[r²SCAN+rVV10] otherwise hydrogen-terminated Ge(110) surface, reaction AsH3(g) → AsH2* + H* (dissociative adsorption) at two bonded surface atoms (bare Ge and bare Ge), 1.36 nm² slab cell: R(As-Ge) in the transition-state geometry, new bond = 2.47 Å, R(H-Ge) in the transition-state geometry, new bond = 1.98 Å, d(As–H) at the TS (bond cleaved) = 1.73 Å, ν_i(TS), lower bound = 858 cm⁻¹
[r²SCAN+rVV10] clean Ge(001)-2×1, reaction AsH3(g) → AsH2* + H* (dissociative adsorption; AsH2 goes to the Ge atom and H to the Sn atom) at neighbouring atoms of two dimers in one row (bare Ge and bare Sn), 2.56 nm² cell: R(As-Ge) in the transition-state geometry, new bond = 2.45 Å, R(H-Sn) in the transition-state geometry, new bond = 1.97 Å, d(As–H) at the TS (bond cleaved) = 1.88 Å, ν_i(TS), lower bound = 731 cm⁻¹